Simulation summary

Calculations on TaAs2 in P6422 with PBEsol yield an elastic modulus C33 of 198.0 GPa, an elastic modulus C44 of 35.26 GPa, a Hill-averaged Poisson ratio of 0.342, a longitudinal sound speed in the polycrystalline material of 4.582 km/s, a v_t (polycrystal) of 2.245 km/s and a Debye temperature derived from elastic moduli of 295.6 K.
With HSE06, we obtain for LaOsSi3 in I4mm a mean atomic volume of 18.1 Å³ per atom.
Calculations on MgHgS2 in R-3m (at 2 GPa) with DD-RSH-CAM yield a calculated electronic band gap of 2.79 eV.
With PBEsol, we obtain for GeO2 in I4/m a calculated electronic band gap of 2.90 eV. As measured, GeO2 (rutile, P42/mnm) has a band gap of 4.68 eV.
With MACE-MPA-0 (machine-learned potential), we obtain for ZrCoCuZn in F-43m a bulk modulus B of 134 GPa.
Calculations on zinc-blende HgSe in F-43m (-1% biaxial strain in the (111) plane) with r²SCAN yield a lattice parameter along the a axis of 6.171 Å, a crystal density of 7.903 g/cm3, a ⟨d_NN⟩ of 2.671 Å, a d_min(Hg–first shell) of 2.671 Å, a longest center-to-vertex distance in the Hg coordination polyhedron of 2.673 Å and an out-of-plane strain normal to (111) of 0.939 %. Measurements on unstrained HgSe (F-43m) find a = 6.085 Å and a density of 8.25 g/cm³ (300 K).
With PET-OMat-S (machine-learned potential), we obtain for BaRhIrGa2 in I-4m2 an enthalpy of formation of -0.55 eV/atom.
With r²SCAN, we obtain for Ca6PtAg in Amm2 (uniaxially strained by +2.25% along [010]) (remark: without LO-TO splitting) a highest-frequency Γ mode without LO–TO splitting of 198 cm-1.
Calculations on In2AlP2As in I-4m2 (+1.6% (001) biaxial strain) with r²SCAN yield a lattice parameter along the a axis of 4.179 Å, a cell length c of 17.17 Å, a crystal density of 4.358 g/cm3, a ⟨d_NN⟩ of 2.503 Å, a d_min(In–first shell) of 2.567 Å and a longest center-to-vertex distance in the In coordination polyhedron of 2.616 Å.
Calculations on HgBe3S2Se2 in Pmm2 (+1.6% equibiaxial strain in (001), other strain components zero) with HSE06 yield a calculated electronic band gap of 2.35 eV.
Calculations on Mg2C3 in Pnnm (-1.2% biaxial strain in the (001) plane) with DSH yield a calculated electronic band gap of 3.12 eV.
With r²SCAN, we obtain for Ba2SrMn2O8 in R-3m a lattice parameter along the a axis of 5.668 Å, a cell length c of 21.12 Å, a crystal density of 5.088 g/cm3, a ⟨d_NN⟩ of 1.886 Å and an average distance between Mn and its 4 nearest neighbours of 1.686 Å.
Calculations on ZrWSeTe3 in P3m1 with r²SCAN+rVV10 yield an average DOS within approximately ±0.2 eV of the Fermi level of 0.245 states/eV per atom.
Calculations on LaV2Si2C in P4/mmm with PBEsol yield a bulk resistivity at room temperature of 32.2 μΩ·cm.
With WC, we obtain for Ca2AgY in P4mm an average DOS within approximately ±0.2 eV of the Fermi level of 1.095 states/eV per atom and an average Fermi velocity of 2.495 10⁵ m/s.
Calculations on NbRu2Cu in P4/mmm with RPA@r²SCAN yield an enthalpy of formation of -0.07 eV/atom.
With PBEsol, we obtain for AlB2-type ZrB2 (+1.5% shear, axes [0001] and [1-100]) an average DOS within approximately ±0.2 eV of the Fermi level of 0.109 states/eV per atom, a directionally averaged resistivity–mean free path product of 22.53 10⁻¹⁶ Ω m², an elastic strain energy of 1.866 meV per atom and a shear stress τ of 3.968 GPa.
Calculations on Ca2Zn3Se4Te in R3m with r²SCAN yield a hole effective mass (harmonic mean over directions) of 0.800 m_e.
With RPA@r²SCAN, we obtain for CaInGe in P3m1 an enthalpy of formation of -0.36 eV/atom.
Calculations on InGa4As3NSb in Cm with r²SCAN yield a crystal density of 5.665 g/cm3, a ⟨d_NN⟩ of 2.295 Å, a lattice parameter along the a axis of 13.06 Å, a length of lattice vector b of 3.997 Å, a cell length c of 9.736 Å and a cell angle beta (conventional cell) of 119.5 °.
Calculations on RbScS2O8 in P-3m1 with LDA yield an effective mass of electrons of 1.07 m_e.
Calculations on Ag4BC in P4/mmm with PET-OMat-S (machine-learned potential) yield a lowest zone-center optical phonon frequency (negative if imaginary) of -33.55 cm-1.
With r²SCAN, we obtain for CuF3 in P6322 (-1% (10-10) biaxial strain) a lowest zone-center optical phonon frequency (negative if imaginary) of 169.0 cm-1.
Calculations on Al4N3As in Cm with LDA yield an average DOS within approximately ±0.2 eV of the Fermi level of 0.053 states/eV per atom.